Simulation summary

RuAl in Pm-3m, randomly placed Cl atoms on Ru sites, 2.8 per 100 lattice sites, or 6% of the Ru sites, atoms at rest, averaged over directions | LDA + Kubo-Greenwood on PBEsol geometries (remark: not checked against measurements) | residual resistivity 43.3 μΩ cm | residual resistivity per defect concentration 15 μΩ cm per % of sites